First-principles data

Crystal; Case; Method; Remark; ¹H isotropic hyperfine coupling a_iso averaged over 6 sites [MHz]; Lowest isotropic hyperfine constant of ¹H across 6 sites [MHz]; Isotropic ¹H HFCC (max. of 6 sites) [MHz]; 1σ spread in A_iso(¹H) across 6 sites [MHz]
a-InGaZnO4 (cooling rate 3 K/ps); "H that isn't a hydroxyl's at an O vacancy holding one H (charge 0; with one electron trapped on metals)"; LAK on r2SCAN geometries; "not checked against measurements; a learned potential made the glass; such forms are almost never the stable ones; most sites may ionize in a larger cell"; 103; 6; 187; 62